{"compound": "bare NiSi(010), in the setting Pnma, whose b is the shortest axis", "system": "surface Si atom (bonded to 4 Ni and Si, and to F of the adsorbate; 0.1 Å above the adsorbate-free surface's top heavy atom) beside adsorbed atomic F, coverage 0.89 per nm²", "method": "r2SCAN on r2SCAN+rVV10 geometries", "remark": "the thin slab distorts; the surface is metastable, as it has a lower form", "ground-state Bader charge of Si [e]": 1.06, "final-state Bader charge of Si, including the core-hole charge [e]": 0.41}
{"compound": "amorphous SiO₂ with 4.1 OH/nm²", "system": "reaction O-H* + TiBr4 → O-TiBr3* + HBr, 1.45 nm² periodic slab model", "method": "HSE06-D3(BJ)//r2SCAN+rVV10", "remark": "r2SCAN+rVV10 missed its lab check on barriers; a higher saddle may lie on the way; a lower path may exist; one patch of a glass that a learned potential made; the adsorbed and transition states count from slightly different forms of the surface; the slab has a lower form", "activation barrier from the adsorbed state [eV]": 0.54}
{"compound": "gaseous TaF5(NCMe)⁻", "system": "doublet, anion of: (acetonitrile)pentafluorotantalum", "method": "ωB97X-D3(BJ)", "net Hirshfeld charge on the Ta atom [e]": 0.76, "lowest Hirshfeld partial charge on any F atom [e]": -0.30, "most positive stockholder (Hirshfeld) charge of any F atom [e]": -0.28, "Hirshfeld charge on the acetonitrile ligand [e]": -0.31, "spin population (Hirshfeld) of the tantalum atom": 0.12, "minimum F atomic spin population (Hirshfeld)": 0.00}
{"compound": "Mo(110) (clean surface)", "system": "Cl atom (bonded to B, and to Mo of the surface; one of 3 alike) of intact adsorbed BCl3, θ = 0.89 nm⁻²", "method": "RPBE ΔSCF on r2SCAN+rVV10 geometries", "remark": "not checked against measurements; at best metastable, as a reacted form is lower", "ΔBE(Cl 2p3/2) vs. Cl bonded to B in BCl₃(g) (adsorbate-free surface work function Φ added) [eV]": -2.60}
{"compound": "layered hexagonal (held flat) AlN with In on 25% of the cation sites, with the dopants filling adjacent basal planes in turn", "system": "stress-free, Al36In12N48 cell", "method": "DFT (PBEsol)", "remark": "not checked against measurements", "unit-cell dimension a [Å]": 3.444, "unit-cell dimension along the c axis [Å]": 4.393}
{"compound": "CH₃CH₂I(ads) → C₂H₅(ads) + I(ads) on the Rh(111) surface", "method": "rev-vdW-DF2", "d_TS(C-I), breaking bond [Å]": 2.73, "magnitude of the TS imaginary frequency with the slab atoms held fixed [cm⁻¹]": 306, "total net Bader charge of the adsorbed species in the TS geometry [e]": 0.12, "zero-point energy correction to the forward activation energy [eV]": -0.08}
{"compound": "amorphous In-Ga-Zn oxide (In:Ga:Zn = 1:1:2)", "system": "Zn atom (bonded to 4 O at 1.89 to 2.04 Å), defect-free, quenched sample 6", "method": "DFT (r2SCAN)", "remark": "such values missed their lab check; a learned potential made the glass", "⁶⁷Zn quadrupolar coupling constant C_Q [MHz]": 21.9, "EFG tensor asymmetry": 0.81}
{"compound": "4H-SiC", "system": "Nᵢ-Nᵢ associate, 4H polytype, charge +1, spin 1/2, about C1 symmetry, nucleus: Si with 4 C at 1.85 to 1.90 Å, 2.78 Å from the atom with the most spin", "method": "PBEsol on HSE06 geometries", "remark": "this charge is never the stable one", "Voronoi spin population of the atom [electrons]": 0.061}